Calculated properties

Compound; System; Theory; Remark; Result
clean RuAl(110); "As atom (in AsH; bonded to H, and to 2 Ru and Al of the surface) of reacted AsH3 (split into AsH (on Al and Ru) and 2 × H (on Ru)), θ = 1.00 nm⁻²"; PBEsol ΔSCF on r²SCAN+rVV10 geometries; "not checked against measurements; other products may be lower"; EB(As 3d5/2) + Φ(adsorbate-free surface) − EB(As 3d5/2 of As bonded to 3 H in gas-phase AsH3) -3.49 eV
Ru(0001)-(2×2) with 0.25 ML of O in hcp sites; As atom (bonded to 3 H, and to Ru of the surface) of intact adsorbed AsH3, θ = 0.99 nm⁻²; PBEsol ΔSCF on r²SCAN+rVV10 geometries; "not checked against measurements; at best metastable, as a reacted form is lower"; EB(As 3d5/2) + Φ(adsorbate-free surface) − EB(As 3d5/2 of As bonded to 3 H in gas-phase AsH3) -1.32 eV
GaAs(100)-(2×2), ending in As dimers with one H each; "surface As atom (bonded to 2 Ga and As; level with the surface's top heavy atom; one of 4 alike)"; HSE06 ΔSCF on r²SCAN+rVV10 geometries; its lab check passed, but had no case like this; As 3d5/2 core-level shift with respect to the substrate line 0.12 eV
gaseous (tert-butyl)arsine (AsH2(tBu)); As atom (bonded to 2 H and C), single molecule in vacuum; PBEsol ΔSCF on r²SCAN+rVV10 geometries; its lab check passed, but lacked some of these elements; arsenic 3d5/2 core-electron binding energy shift (ΔCEBE) from As bonded to 3 H in gaseous AsH3 -0.99 eV
bare Ir(111); As atom (bonded to 3 H, and to Ir of the surface) of intact adsorbed AsH3, coverage 0.98 per nm²; r²SCAN ΔSCF on r²SCAN+rVV10 geometries; "not checked against measurements; at best metastable, as a reacted form is lower"; "EB(As 3d5/2) + Φ(adsorbate-free surface) − EB(As 3d5/2 of As bonded to 3 H in gas-phase AsH3) -0.76 eV; arsenic 3d5/2 chemical shift (initial-state part, relative to arsenic bonded to 3 H in AsH3 vapour, after adding the work function of the surface without adsorbates) 2.46 eV; As 3d5/2 binding-energy shift due to final-state effects, relative to arsenic bonded to 3 hydrogen atoms in gaseous AsH3, after adding the work function of the surface without adsorbates -3.22 eV"
pristine (0001) facet of α-phase Al2O3; As atom (bonded to 3 H, and to Al of the surface) of intact adsorbed AsH3, θ = 0.73 nm⁻²; r²SCAN ΔSCF on r²SCAN+rVV10 geometries; not checked against measurements; "arsenic 3d5/2 core-electron binding energy shift (ΔCEBE) from As bonded to 3 H in gaseous AsH3 0.54 eV; initial-state As 3d5/2 chemical shift referenced to As bonded to 3 H atoms in the free AsH3 molecule 1.71 eV; final-state contribution to the As 3d5/2 core-level shift relative to As bonded to 3 H in gas-phase AsH3 -1.17 eV"
gaseous tris(dimethylamino)arsine (As(NMe2)3); As atom (bonded to 3 N), isolated molecule; PBEsol ΔSCF on r²SCAN+rVV10 geometries; its lab check passed, but lacked some of these elements; arsenic 3d5/2 core-electron binding energy shift (ΔCEBE) from As bonded to 3 H in gaseous AsH3 -0.89 eV
bare Ge(100), with buckled dimers (p(2×2)); "As atom (in AsH2; bonded to 2 H, and to Ge of the surface) of reacted AsH3 (split into AsH2 (on Ge) and H (on Ge)), coverage 0.78 per nm²"; PBEsol ΔSCF on r²SCAN+rVV10 geometries; "not checked against measurements; other products may be lower"; arsenic 3d5/2 core-electron binding energy shift (ΔCEBE) from As bonded to 3 H in gaseous AsH3 -2.86 eV